First-principles data

DFT-HSE06 predicts that AgInZr₂S₆ [P3̄1m, No. 162] has an E_f of -1.19 eV/atom.
r2SCAN+U gives MgF₂ [Pnma, No. 62] (no spin) an E_f of -3.79 eV/atom. In the lab, MgF2 (P42/mnm) shows a formation enthalpy of -1124.2 kJ/mol, or -3.8839 eV/atom (298 K).
r2SCAN+U gives Ni2Co2O5 [Cm] an E_f of -1.14 eV/atom.
DFT-PBE predicts that Li₄BeO₃ [P1̄, No. 2] has an E_f of -2.03 eV/atom.
DFT-r2SCAN predicts that Zn₃H₂Cl₄ [Fdd2, No. 43] has an E_f of -0.87 eV/atom.
DFT-HSE06 predicts that AcPTe [P2₁/m, No. 11] has an E_f of -1.41 eV/atom.
DFT-PBE gives V₅C₃As₂ [R3̄m, No. 166] an E_f of -0.51 eV/atom.
HSE06+D3 predicts that NbBr5 [P63/mmc] has an E_f of -0.84 eV/atom. Experiment gives NbBr5 (monoclinic) a formation enthalpy of -556 kJ/mol (298 K).
r2SCAN+rVV10 predicts that Zr₂NBr₂ [R3̄m, No. 166] has an E_f of -1.70 eV/atom.
DFT-PBEsol gives K₃TaSe₆ [P1, No. 1] an E_f of -0.83 eV/atom.
DFT-r2SCAN predicts that BaFe₂O₄ [Cmc2₁, No. 36] has an E_f of -2.19 eV/atom.
DFT-PBE predicts that Li₄OsN₄ [P4₂/nmc, No. 137] has an E_f of -0.34 eV/atom.
DFT-PBE predicts that BeCO₃ [P3₁21, No. 152] has an E_f of -1.88 eV/atom. In experiments on BeCO3 (phase not stated), the formation enthalpy is -245 kcal/mol (298.15 K).
DFT-r2SCAN gives ScVC2 [P63/mmc] an E_f of -0.65 eV/atom.
vdW-DF-cx gives AsTe [C2/m, No. 12] an E_f of 0.07 eV/atom.
DFT-PBE gives MgGa [I4₁/a, No. 88] an E_f of -0.15 eV/atom. When it is measured, the formation enthalpy is -21.07 kJ/mol (derived from measured fusion and liquid mixing enthalpies, fusion and mixing calorimetry).
DFT-PBE gives Se [R3̄m, No. 166] an E_f of 0.20 eV/atom. Experimentally, Se (amorphous) has a formation enthalpy of 5 kJ/mol (relative to trigonal Se).
DFT-r2SCAN gives AgIrO3 [Fd-3m] an E_f of -0.61 eV/atom.
r2SCAN+rVV10 gives Ba₂CuO₃Br [C2/m, No. 12] an E_f of -2.02 eV/atom.
r2SCAN+D4 gives Y₂HfO₄Cl₂ [I4/mmm, No. 139] an E_f of -3.55 eV/atom.
DFT-r2SCAN predicts that ScZrAu₂ [Pm, No. 6] has an E_f of -0.72 eV/atom.
r2SCAN+rVV10 gives BaY₂S₄ [Cmcm, No. 63] an E_f of -2.48 eV/atom.
DFT-r2SCAN gives BaPtO₃ [P6₃mc, No. 186] an E_f of -1.72 eV/atom.
DFT-PBE predicts that KTiF₅ [Cmcm, No. 63] has an E_f of -3.31 eV/atom.